First-principles data

compound; symmetry; functional; unscreened free-electron (Drude) plasma energy [eV]; lowest principal unscreened plasma frequency [eV]; energy of the lowest plasmon mode [eV]; solar absorptivity of the opaque material [%]; visible light transmittance of a 10 nm film [%]; width of the hyperbolic region [eV]
MgTi2Ir3; P4/mmm; r²SCAN; 4.79; 3.66; 14.16; 43; 18; 0.00